Simulation summary

r2SCAN run on trimolybdenum silicide (Mo3Si) (space group Pm-3n, No. 223), calcium diffusing by the vacancy mechanism, substitutional on the Mo site, paired with V_Mo (remark: not checked against measurements; activation energies built on it missed their lab check) finished: diffusion barrier along [010] = 4.27 eV, upper bound on the barrier to 3D long-range migration, Em = 4.47 eV, E_saddle,max (solute hops) − E_min (solute–vacancy pair) = 4.27 eV
PBEsol on r²SCAN geometries run on tungsten carbide (WC) (space group P-6m2, No. 187), palladium diffusing by the vacancy mechanism, substitutional on the C site, paired with V_C (remark: not checked against measurements; an upper bound; activation energies built on it missed their lab check) finished: activation energy for migration within the (001) plane = 3.60 eV, upper bound on the barrier to 3D long-range migration, Em = 5.14 eV, E_saddle,max (solute hops) − E_min (solute–vacancy pair) = 1.44 eV
PBEsol run on diffusion of the pair of substitutional P and a vacancy on Si sites along the (114)[1-10] symmetric tilt grain boundary in C11b WSi2 (remark: not checked against measurements) finished: migration energy barrier in the [1-10] direction = 1.39 eV, migration energy barrier in the [22-1] direction = 2.62 eV, migration barrier along the easiest direction, referenced to bulk = 0.43 eV, migration barrier in the easiest direction minus the bulk's, plus the segregation energy = -1.30 eV
RPBE on r²SCAN geometries run on Mo2C (space group Pbcn), Pd migration by the vacancy mechanism, on Mo's site, paired with a vacancy of Mo, axes a < c < b (remark: not checked against measurements; activation energies built on it missed their lab check) finished: diffusion barrier along [001] = 2.79 eV, upper bound on Em for in-plane migration in (010) = 2.90 eV, upper bound on the barrier to 3D long-range migration, Em = 2.95 eV, E_saddle,max (solute hops) − E_min (solute–vacancy pair) = 1.84 eV
HSE06 run on cubic Y2O3 (space group Ia-3), La migration by the interstitial mechanism, path: the lowest for long-range travel, charge +3 (remark: not checked against measurements) finished: E_mig = 1.92 eV, ΔVm (> 0 if the migration barrier rises under compression) = 7.1 Å3, strain derivative of the migration barrier for biaxial strain in the (001) plane (tensile positive), minimum over orientations = -188 meV/%, maximum ∂Em/∂ε_biax over orientations, (001) plane, tensile strain positive = 4 meV/%, (∂Em/∂ε)_min over orientations, uniaxial stress along [110], tension positive = -102 meV/%, upper limit over orientations of the slope of hopping barrier versus tensile strain, uniaxial loading along [110] = 23 meV/%
PBEsol on r²SCAN geometries run on titanium disilicide (TiSi2) (space group Cmcm, No. 63), lanthanum diffusing by the vacancy mechanism, replacing silicon, paired with a silicon vacancy, with a < c < b (remark: not checked against measurements; activation energies built on it missed their lab check) finished: diffusion barrier along [100] = 2.52 eV, upper bound on Em for in-plane migration in (010) = 2.59 eV, upper bound on the barrier to 3D long-range migration, Em = 3.79 eV, E_saddle,max (solute hops) − E_min (solute–vacancy pair) = 2.52 eV
PBEsol on r²SCAN geometries run on nickel monoaluminide (NiAl) (space group Pm-3m, No. 221), beryllium diffusing by the vacancy mechanism, substitutional on the Ni site, paired with V_Ni (remark: not checked against measurements; an upper bound; activation energies built on it missed their lab check) finished: migration barrier in all three dimensions = 2.43 eV, E_saddle,max (solute hops) − E_min (solute–vacancy pair) = 1.24 eV
r2SCAN run on (111) twin-boundary diffusion of interstitial O in MnP-type NiSi (remark: not checked against measurements) finished: migration energy barrier in the [1-10] direction = 2.08 eV, migration energy barrier for the in-plane direction perpendicular to [1-10] = 2.08 eV